Calculated properties

Crystal  Space group  System  Method  Remark  Result
hexagonal Laves phase TiFe₂  -  Mn replacing Ti, 25% Mn  PBEsol  -  cell parameter a 4.662 Å; c lattice constant 7.610 Å; average bond length at the dopant site (16 nearest neighbors) 2.748 Å; relative change in mean atomic volume -0.258 %
L12 Mg₃In  -  neutral interstitial B atom, 32-atom cell  PBEsol  -  electronic DOS in a window of about ±0.4 eV centered on the Fermi energy 0.385 states/eV per atom
orthorhombic NbW₂MoSe₈  Pmm2, no. 25  -  rSCAN  doubtful  electronic DOS in a window of about ±0.4 eV centered on the Fermi energy 0.268 states/eV per atom
monoclinic In₂TeSe  Cm, no. 8  -  PBE+D3(BJ)  -  mean atomic volume 32.4 A^3/atom